DFT results

compound, symmetry, system, method, remark, result
GaAlSb2, R3m, -, PBE, -, energy of formation -0.2 eV/atom
GeMgSeTe, P-6m2, -, rev-vdW-DF2, -, density 3.696 g/cm³; mean distance to the nearest neighbour 2.662 Å; lattice constant a 4.715 Å; lattice constant c 14.17 Å; mean distance from the Mg site to its 4 nearest neighbours 2.744 Å
InSbSTe2, -, "sheet, on the lattice of BiSbSTe2", MACE-MPA-0 (machine-learned potential), without LO-TO splitting, top optical phonon 193 cm-1
Sc3In2Al3N8, C2/m, -, PBEsol, -, shortest distance from N to its first shell of neighbours 2.021 Å; longest distance from N to its first shell of neighbours 2.366 Å
WMoS2Te2, P-6m2, -, PBE+D3(BJ), -, bulk modulus 57 GPa
AuCu3-type ScIn3, Pm-3m, "-3.6% uniaxial strain along [111], other dimensions held", PBEsol, without LO-TO splitting, top optical phonon 216 cm-1
Ge4SSeTe2, Pm, -, r2SCAN+rVV10, -, lattice constant a 4.641 Å; lattice constant b 3.927 Å; lattice constant c 11.15 Å; density 5.365 g/cm³; mean distance to the nearest neighbour 2.593 Å; β of the conventional cell 90.47 °
Ta5NbSb2, P-4m2, "biaxial ε_∥ = -1%, (001) plane", r2SCAN, -, strain normal to the (001) plane 0.584 %
NaCl-type LaS, -, -, PBEsol, -, density of states within about 0.2 eV of the Fermi level 0.547 states/eV per atom; mean Fermi velocity 7.216 10⁵ m/s
Co3NiSi8, I4/mmm, -1% biaxial strain in the (001) plane, GFN1-xTB (tight binding), -, volume 14 Å³/atom
A15 Nb3Ir, -, "biaxial ε_∥ = -2.4%, (001) plane", r2SCAN, "doubtful: the k-mesh, or the interpolation on it, may be too coarse", density of states within about 0.2 eV of the Fermi level 0.592 states/eV per atom
Mg4Zn3O7, Imm2, +2% biaxial strain in the (010) plane, PBE, -, "energy relative to the unstrained cell 5.500 meV/atom; mean in-plane stress, positive in tension 4.442 GPa"
Li2Ga2Se3S, Cm, "+2% biaxial strain in the (001) plane, other dimensions held", PET-MAD-S 1.6 (machine-learned potential), -, "energy relative to the unstrained cell 4.169 meV/atom; mean in-plane stress, positive in tension 1.438 GPa"
Y3AlN4, R-3m, -, PBE, -, theoretical smallest direct gap 1.208 eV
Sr2HfRuO6, I4/m, "biaxial ε_∥ = -1%, (100) plane", PBEsol, -, "density of states within about 0.2 eV of the Fermi level 0.266 states/eV per atom; spin polarisation near the Fermi level -89.55 %; largest spin moment on one atom 1.378 μB; energy relative to the unstrained cell 2.887 meV/atom; mean in-plane stress, positive in tension -3.464 GPa"
Mg3ZnO4, Cmmm, -, revPBE+U, -, energy relative to the R-3m structure -2.43 meV/atom